## m-zirconium dioxide, F replacing O, charge +1, on the O site with 3 Zr at 2.05 to 2.16 Å, atom: Zr with 6 O at 2.05 to 2.24 Å and 1 F at 2.20 Å, 2.2 Å from the defect
r2SCAN ΔSCF results
remark: such values missed their lab check, which had only other elements
Zr 3d core-level binding energy shift from the defect-free crystal: 0.48 eV
initial-state component of the zirconium 3d XPS chemical shift, referenced to the defect-free host: 0.45 eV
screening contribution to the Zr 3d binding-energy shift with respect to the pristine crystal: 0.03 eV

## orthorhombic Hf0.5Zr0.5O2(100) on amorphous SiO2, Zr atom (bonded to 6 O at 2.01 to 2.36 Å; 2.2 Å from the defect's centre; 3.7 Å into the orthorhombic Hf0.5Zr0.5O2 from the interface) at an O vacancy (charge 0; 1.8 Å into the orthorhombic Hf0.5Zr0.5O2 from the interface) in a stack
HSE06 ΔSCF results
remark: atoms' shifts narrowly missed their lab check; one small model of the interface; the alloy is an ordered stand-in
Zr 3d core-level shift relative to the same atom in the defect-free structure: -1.07 eV

## HfZrO4 in Pc, F on O's site, polar orthorhombic phase, Hf and Zr in alternate (001) planes, charge +1, on the O site with 2 Hf at 2.04 to 2.13 Å and 1 Zr at 2.17 Å, atom: Zr with 6 O at 2.03 to 2.25 Å and 1 F at 2.32 Å, 2.3 Å from the defect
r2SCAN ΔSCF results
remark: such values missed their lab check, which had only other elements
Zr 3d core-level binding energy shift from the defect-free crystal: 0.28 eV
initial-state component of the zirconium 3d XPS chemical shift, referenced to the defect-free host: 0.26 eV
screening contribution to the Zr 3d binding-energy shift with respect to the pristine crystal: 0.02 eV